Simulation summary

trigonal HfSn2S6 (space group P-31m), freestanding sheet, thickness of 3 layers | r2SCAN+D3(BJ) | electron affinity: 5.8 eV
tetragonal AgZnVO4 (100) (space group I-4), 10.1 Å thin film | PBEsol+U | electron affinity: 4.4 eV
HgZn3STe3 (space group P3m1), (11-20) surface, 8.5 Å film | HSE06 | electron affinity: 3.5 eV
ZrSe2I2, phosphorus dopant on a selenium site (PSe) (site 1 of 2) in a sheet, site fraction 1/12 | HSE06 | electron affinity: 4.8 eV
monoclinic TlInF3 (110) (space group C2/m), 8.4 Å thin film | HISS | electron affinity: 2.6 eV
Ba2NiB2O6 (space group C2/m), (100) surface, 12.3 Å film | N12-SX | electron affinity: 1.1 eV
KCuTe, (11-20) slab, around 11 Å in thickness, indices relative to the ordered structure's axes | HSE06 | electron affinity: 2.3 eV
orthorhombic bismuth niobate (110) (space group Cmc21), 7.6 Å thin film | LDA | electron affinity: 4.7 eV